Simulation summary

gas-phase dissociative ionization e⁻ + MoCpMe(CO) → MoMe(CO) + Cp⁺ + 2 e⁻ by r2SCAN-D4//ωB97X-D3(BJ) (remark: not checked against measurements; a ground state's spin is unsure) => thermochemical threshold energy at 0 K 12.01 eV
isolated slab with 6 metal-atom layers built from bulk P42/nmc HfO2 in the (101) orientation, Lu one cation layer below the outermost, 2 Lu-for-Hf substitution and 1 missing O per 45 Å² cell, nothing adsorbed, axes of the 3.6 × 3.6 × 5.2 Å cell by LDA on r2SCAN+rVV10 geometries (remark: not checked against measurements; the doped film is only metastable) => solution energy (taking up bixbyite Lu2O3 and giving off monoclinic HfO2) -0.589 eV per Lu, change on doping in the vacuum-level step (face near the dopants minus far face) -0.93 eV
rutile TiO2 with 1 Ti replaced by Ge in a supercell of 8 formula units, (001)-oriented film under -2% biaxial strain, space group C2/m by r2SCAN+rVV10 (remark: not checked against measurements) => share of O in the valence band edge 0.99, share of Ti in the conduction band edge 0.89, share of O in the conduction band edge 0.07
cubic boron arsenide (F-43m), B vacancy, charge state -3, free-carrier scattering neglected, defect concentration 1 × 10²⁰ cm⁻³ by HSE06 (partly with r2SCAN force constants) + T-matrix and Boltzmann transport (remark: the same calculation in r2SCAN missed its lab check on dopants that give free carriers; from a small supercell, whose images affect the defect strongly; a lower structure may have been missed; this charge state may not be the stable one) => lattice thermal conductivity at 200 K 167 W/(m K), lattice thermal conductivity at 400 K 98.1 W/(m K), lattice thermal conductivity at 600 K 77.4 W/(m K)